| Crystal | Symmetry | System | Functional | Remark | Defect formation enthalpy ΔHf [eV] |
|---|---|---|---|---|---|
| SnSi3C2Ge2 | C2 | neutral V_Sn, 32-atom host supercell, chemical potentials taken from the elemental phases | mBEEF | doubtful: it includes the strain energy of another functional's geometry | 2.23 |
| RhAgTe4 | P2/m | neutral V_Te (3-fold site), 24-atom host supercell, chemical potentials taken from the elemental phases | r2SCAN+D3(BJ)-ATM | doubtful: it includes the strain energy of another functional's geometry | 1.59 |
| Cd4S3Te | P-4m2 | neutral V_S (site 1 of 2), 32-atom host supercell, chemical potentials taken from the elemental phases | r²SCAN | - | 3.15 |
| Cs4HBr3 | Cmmm | neutral V_Br (site 1 of 2), 32-atom host supercell, chemical potentials taken from the elemental phases | MACE-MPA-0 (machine-learned potential) | - | 3.92 |
| Mg5Sc3 | Cmmm | neutral V_Sc (14-fold site), in the magnesium-rich limit, using a cell of 32 atoms | DFT-LDA | doubtful: it includes the strain energy of another functional's geometry | 1.12 |
| La2Ni4InGa3 | P-4m2 | neutral Ni_Ga (4-fold site), 30-atom host supercell, chemical potentials taken from the elemental phases | DFT-LDA | doubtful: it includes the strain energy of another functional's geometry | 1.40 |
| CaAuCu4 | F-43m | neutral Au vacancy, 24-atom cell, from the pure elements | PET-OMAD-S (machine-learned potential) | - | 1.76 |
| VMnIr2 | P4/mmm | neutral Ir_V, 32-atom host supercell, chemical potentials taken from the elemental phases | r²SCAN | doubtful | 1.55 |
| Cr6InSi | Pm-3 | neutral V_In, 32-atom host supercell, chemical potentials taken from the elemental phases | DFT-LDA | doubtful: it includes the strain energy of another functional's geometry | 2.72 |
| K5AuI4 | I4/mmm | neutral V_K (next to 4 Au and 2 I), 30-atom host supercell, chemical potentials taken from the elemental phases | GGA-PBEsol | - | 3.68 |
| Sc5AsSe4 | Immm | neutral V_Se (site 1 of 2), 30-atom host supercell, chemical potentials taken from the elemental phases | GGA-PBEsol | - | 3.75 |
| TaNb2MoCo12 | I4mm | neutral Ta_Co (site 1 of 4), 32-atom host supercell, chemical potentials taken from the elemental phases | PET-OMat-S (machine-learned potential) | - | 1.03 |
| K3CrH6 | Fm-3m | neutral V_K (6-fold site), 40-atom host supercell, chemical potentials taken from the elemental phases | r²SCAN | - | 2.76 |
| La3P2S | P-3m1 | neutral P_S, 54-atom host supercell, chemical potentials taken from the elemental phases | PET-OMAD-S (machine-learned potential) | - | 1.43 |
| Ta2Pd9Ni | P4/mmm | neutral V_Ni, 48-atom host supercell, chemical potentials taken from the elemental phases | r²SCAN | - | 0.42 |
| Lu4B3C4 | P2/m | neutral V_C (site 1 of 2), 44-atom host supercell, chemical potentials taken from the elemental phases | OFR2 | doubtful: it includes the strain energy of another functional's geometry | 1.17 |
| Sr2NiH5 | I4mm | neutral V_Sr, 32-atom host supercell, chemical potentials taken from the elemental phases | AM05 | doubtful: it includes the strain energy of another functional's geometry | 1.85 |
| BaMg2Ag4 | I4/mmm | neutral H_i, 28-atom host supercell, chemical potentials taken from the elemental phases | HSE | doubtful: it includes the strain energy of another functional's geometry | 0.22 |
| Nb14WFe | P4/mmm | neutral Nb vacancy (site 4 of 5), 32-atom cell, from the pure elements | GGA-PBEsol | - | 3.13 |
| Ag2CuSnSe4 | I-42m | neutral Se_Sn, 32-atom host supercell, chemical potentials taken from the elemental phases | PET-OMat-S (machine-learned potential) | - | 1.90 |
| TaMoC2 | P-6 | neutral V_Ta (site 2 of 3), 36-atom host supercell, chemical potentials taken from the elemental phases | GGA-PBEsol | - | 7.61 |
| HfPdNiAl | P-3m1 | neutral Al interstitial, 32-atom cell, from the pure elements | MACE-MPA-0 (machine-learned potential) | doubtful: a label or description may not fit the structure that was computed | -0.15 |
| Mo2SSe2Te | P-6m2 | neutral V_S, 36-atom host supercell, chemical potentials taken from the elemental phases | r2SCAN+rVV10 | - | 3.70 |
| HfTiNi2Cu2Ga2 | P-4m2 | neutral Hf_Cu, 32-atom host supercell, chemical potentials taken from the elemental phases | HSE | doubtful: it includes the strain energy of another functional's geometry | 1.93 |
| Ca2MgPd4Sb3 | P-4m2 | neutral Ca_Sb (5-fold site), 30-atom host supercell, chemical potentials taken from the elemental phases | MACE-MPA-0 (machine-learned potential) | - | 1.03 |
| ScZr4Ni5Sn5 | R3m | neutral Sn vacancy (site 3 of 5), 45-atom cell, from the pure elements | GGA-PBEsol | - | 4.87 |
| Ru6CoCuAl8 | P4/mmm | neutral Ru vacancy (site 4 of 4), 32-atom cell, from the pure elements | DFT-LDA | doubtful: it includes the strain energy of another functional's geometry | 1.17 |
| Fr2CuF6 | Fm-3m | neutral O_i, 36-atom host supercell, chemical potentials taken from the elemental phases | GGA-PBEsol | doubtful: the cells may differ in a second way, such as a distortion that only some of them made, so their differences needn't come from the stated change | 2.61 |
| Ga5Al3As6Sb2 | Pm | neutral As vacancy (site 6 of 6), 32-atom cell, from the pure elements | r²SCAN | - | 3.67 |
| Ir5Ge7 | I4mm | neutral Ge-on-Ir antisite (10-fold site), 36-atom cell, Ge-rich | r2SCAN+rVV10 | - | 0.75 |
| Zr3MoRu2Si3 | Cm | neutral V_Si (next to 1 Mo, 2 Ru and 6 Zr), 27-atom host supercell, chemical potentials taken from the elemental phases | HSE | doubtful: it includes the strain energy of another functional's geometry | 4.32 |
| Zr3PbO8 | I-42m | neutral Pb_i, 24-atom host supercell, chemical potentials taken from the elemental phases | GGA-PBEsol | - | 5.42 |